r2SCAN run on cubic SrPo (space group #225), temperature: 300, carriers: holes, doping: 19 finished: AMSET hole mobility along the second-best axis at room temperature = 40 cm² V⁻¹ s⁻¹, polar optical phonon (POP) fraction of intrinsic hole scattering at room temperature = 99 %, hole POP scattering rate at room temperature (undoped crystal) = 103.8 per ps, μh (p = 10¹⁹ cm⁻³, 300 K, AMSET) = 109 cm² V⁻¹ s⁻¹, AMSET electrical conductivity at room temperature for a hole concentration of 10¹⁹ cm⁻³ = 175 S/cm, peak thermoelectric power factor (PF) for holes along the most favorable axis calculated with AMSET at room temperature = 16.6 μW/(cm K²)
r2SCAN run on orthorhombic AgZnGaS3 (space group #21), temperature: 300, carriers: holes, doping: 19 finished: AMSET hole mobility along the second-best axis at room temperature = 23 cm² V⁻¹ s⁻¹, polar optical phonon (POP) fraction of intrinsic hole scattering at room temperature = 94 %, hole POP scattering rate at room temperature (undoped crystal) = 64.2 per ps, μh (p = 10¹⁹ cm⁻³, 300 K, AMSET) = 14 cm² V⁻¹ s⁻¹, AMSET electrical conductivity at room temperature for a hole concentration of 10¹⁹ cm⁻³ = 22 S/cm, peak thermoelectric power factor (PF) for holes along the most favorable axis calculated with AMSET at room temperature = 6.6 μW/(cm K²)